Computed values

[DFT-r2SCAN] amorphous InGaZnO₄, O atom (bonded to 1 In, 1 Ga and 2 Zn; 2.98 Å from the defect) at interstitial H (charge -1; as H on metal; nearest metals Zn at 1.6 Å, In at 1.9 Å, Zn at 2.6 Å, Ga at 3.0 Å and In at 3.3 Å) (remark: such values missed their lab check; a learned potential made the glass; usually not the lowest form at this charge): quadrupole coupling C_Q of ¹⁷O = 2.21 MHz, field-gradient asymmetry η = 0.09